{"compound": "MgCu2In2", "space_group": "P-3m1", "method": "DFT (r2SCAN)", "Im ε_inter at ħω = 3 eV": 18, "Im ε_inter at ħω = 5 eV": 4.2}
{"compound": "Ti2MnCoRh2Ga2", "space_group": "#115", "method": "DFT (r2SCAN)", "Im ε_inter at ħω = 3 eV": 21, "Im ε_inter at ħω = 5 eV": 11}
{"compound": "SrMg3Ag2 intermetallic", "space_group": "#191", "method": "DFT (r2SCAN)", "Im ε_inter at ħω = 3 eV": 3.0, "Im ε_inter at ħω = 5 eV": 2.3}
{"compound": "Ti3TaC2As2", "space_group": "P3m1", "method": "DFT (r2SCAN)", "Im ε_inter at ħω = 3 eV": 14, "Im ε_inter at ħω = 5 eV": 11}
{"compound": "SrCu2Al", "space_group": "R3m", "method": "DFT (r2SCAN)", "Im ε_inter at ħω = 0.5 eV": 54, "Im ε_inter at ħω = 0.75 eV": 42, "Im ε_inter at ħω = 1 eV": 18, "Im ε_inter at ħω = 1.25 eV": 11, "Im ε_inter at ħω = 1.5 eV": 9.8, "Im ε_inter at ħω = 2 eV": 7.4}
{"compound": "scandium hafnium nitride (Sc5HfN4)", "space_group": "#12", "method": "DFT (r2SCAN)", "Im ε_inter at ħω = 0.5 eV": 49, "Im ε_inter at ħω = 0.75 eV": 32, "Im ε_inter at ħω = 1 eV": 22, "Im ε_inter at ħω = 1.25 eV": 16, "Im ε_inter at ħω = 1.5 eV": 14, "Im ε_inter at ħω = 2 eV": 11}
{"compound": "CaPd2 intermetallic", "space_group": "#194", "method": "DFT (r2SCAN)", "Im ε_inter at ħω = 0.5 eV": 26, "Im ε_inter at ħω = 0.75 eV": 41, "Im ε_inter at ħω = 1 eV": 51, "Im ε_inter at ħω = 1.25 eV": 35, "Im ε_inter at ħω = 1.5 eV": 24, "Im ε_inter at ħω = 2 eV": 15}
{"compound": "La2YScO", "space_group": "P4/mmm", "method": "r²SCAN+rVV10", "Im ε_inter at ħω = 0.5 eV": 44, "Im ε_inter at ħω = 0.75 eV": 35, "Im ε_inter at ħω = 1 eV": 40, "Im ε_inter at ħω = 1.25 eV": 33, "Im ε_inter at ħω = 1.5 eV": 22, "Im ε_inter at ħω = 2 eV": 17}
{"compound": "Hg3CdH4", "space_group": "Immm", "method": "r²SCAN+rVV10", "Im ε_inter at ħω = 0.5 eV": 7.6, "Im ε_inter at ħω = 0.75 eV": 25, "Im ε_inter at ħω = 1 eV": 12, "Im ε_inter at ħω = 1.25 eV": 7.4, "Im ε_inter at ħω = 1.5 eV": 5.8, "Im ε_inter at ħω = 2 eV": 5.7}
{"compound": "yttrium scandium hafnium arsenide (YSc2HfAs4)", "space_group": "#10", "method": "DFT (r2SCAN)", "Im ε_inter at ħω = 0.5 eV": 3.4, "Im ε_inter at ħω = 0.75 eV": 4.2, "Im ε_inter at ħω = 1 eV": 6.0, "Im ε_inter at ħω = 1.25 eV": 8.1, "Im ε_inter at ħω = 1.5 eV": 8.5, "Im ε_inter at ħω = 2 eV": 9.8}
{"compound": "Mg3RhPt2 intermetallic", "space_group": "#123", "method": "DFT (r2SCAN)", "Im ε_inter at ħω = 0.5 eV": 67, "Im ε_inter at ħω = 0.75 eV": 71, "Im ε_inter at ħω = 1 eV": 46, "Im ε_inter at ħω = 1.25 eV": 36, "Im ε_inter at ħω = 1.5 eV": 29, "Im ε_inter at ħω = 2 eV": 14}
{"compound": "Mg2HfIr3 intermetallic", "space_group": "#65", "method": "DFT (r2SCAN)", "Im ε_inter at ħω = 0.5 eV": 31, "Im ε_inter at ħω = 0.75 eV": 15, "Im ε_inter at ħω = 1 eV": 15, "Im ε_inter at ħω = 1.25 eV": 20, "Im ε_inter at ħω = 1.5 eV": 28, "Im ε_inter at ħω = 2 eV": 17}
{"compound": "zirconium copper silicide (Zr3Cu4Si6)", "space_group": "#139", "method": "DFT (r2SCAN)", "Im ε_inter at ħω = 0.5 eV": 41, "Im ε_inter at ħω = 0.75 eV": 46, "Im ε_inter at ħω = 1 eV": 36, "Im ε_inter at ħω = 1.25 eV": 30, "Im ε_inter at ħω = 1.5 eV": 30, "Im ε_inter at ħω = 2 eV": 23}
{"compound": "Au5ZnBi intermetallic", "space_group": "#123", "method": "DFT (r2SCAN)", "Im ε_inter at ħω = 0.5 eV": 157, "Im ε_inter at ħω = 0.75 eV": 111, "Im ε_inter at ħω = 1 eV": 62, "Im ε_inter at ħω = 1.25 eV": 29, "Im ε_inter at ħω = 1.5 eV": 19, "Im ε_inter at ħω = 2 eV": 12}
{"compound": "lanthanum osmium silver carbide (La2OsAgC)", "space_group": "#123", "method": "DFT (r2SCAN)", "Im ε_inter at ħω = 0.5 eV": 20, "Im ε_inter at ħω = 0.75 eV": 14, "Im ε_inter at ħω = 1 eV": 21, "Im ε_inter at ħω = 1.25 eV": 22, "Im ε_inter at ħω = 1.5 eV": 21, "Im ε_inter at ħω = 2 eV": 17}
{"compound": "La2Rh4SnAs3", "space_group": "P-4m2", "method": "DFT (r2SCAN)", "Im ε_inter at ħω = 0.5 eV": 42, "Im ε_inter at ħω = 0.75 eV": 34, "Im ε_inter at ħω = 1 eV": 31, "Im ε_inter at ħω = 1.25 eV": 26, "Im ε_inter at ħω = 1.5 eV": 17, "Im ε_inter at ħω = 2 eV": 14}
{"compound": "Sc5Pd2Pt5 intermetallic", "space_group": "#12", "method": "DFT (r2SCAN)", "Im ε_inter at ħω = 3 eV": 8.3, "Im ε_inter at ħω = 5 eV": 13}
{"compound": "Rh7Bi intermetallic", "space_group": "#225", "method": "DFT (r2SCAN)", "Im ε_inter at ħω = 0.5 eV": 135, "Im ε_inter at ħω = 0.75 eV": 109, "Im ε_inter at ħω = 1 eV": 68, "Im ε_inter at ħω = 1.25 eV": 51, "Im ε_inter at ħω = 1.5 eV": 42, "Im ε_inter at ħω = 2 eV": 32}
{"compound": "Hf3Co2", "space_group": "Immm", "method": "DFT (r2SCAN)", "Im ε_inter at ħω = 0.5 eV": 56, "Im ε_inter at ħω = 0.75 eV": 49, "Im ε_inter at ħω = 1 eV": 47, "Im ε_inter at ħω = 1.25 eV": 35, "Im ε_inter at ħω = 1.5 eV": 29, "Im ε_inter at ħω = 2 eV": 27}
{"compound": "Sc10Ge3As3", "space_group": "#189", "method": "DFT (r2SCAN)", "Im ε_inter at ħω = 3 eV": 12, "Im ε_inter at ħω = 5 eV": 10}
{"compound": "stannite copper cadmium tin selenide", "space_group": "#121", "method": "DFT (r2SCAN)", "Im ε_inter at ħω = 0.5 eV": 3.7, "Im ε_inter at ħω = 0.75 eV": 3.6, "Im ε_inter at ħω = 1 eV": 4.3, "Im ε_inter at ħω = 1.25 eV": 6.3, "Im ε_inter at ħω = 1.5 eV": 8.3, "Im ε_inter at ħω = 2 eV": 4.3}
{"compound": "Sr3Zn2Bi4 intermetallic", "space_group": "#12", "method": "r²SCAN+rVV10", "Im ε_inter at ħω = 0.5 eV": 5.0, "Im ε_inter at ħω = 0.75 eV": 4.4, "Im ε_inter at ħω = 1 eV": 4.6, "Im ε_inter at ħω = 1.25 eV": 4.4, "Im ε_inter at ħω = 1.5 eV": 4.9, "Im ε_inter at ħω = 2 eV": 13}
{"compound": "yttrium copper gallium silicide (Y2Cu4GaSi3)", "space_group": "#115", "method": "DFT (r2SCAN)", "Im ε_inter at ħω = 3 eV": 13, "Im ε_inter at ħω = 5 eV": 9.3}
{"compound": "Rh3Ga", "space_group": "Pmmn", "method": "DFT (r2SCAN)", "Im ε_inter at ħω = 0.5 eV": 87, "Im ε_inter at ħω = 0.75 eV": 80, "Im ε_inter at ħω = 1 eV": 70, "Im ε_inter at ħω = 1.25 eV": 58, "Im ε_inter at ħω = 1.5 eV": 44, "Im ε_inter at ħω = 2 eV": 31}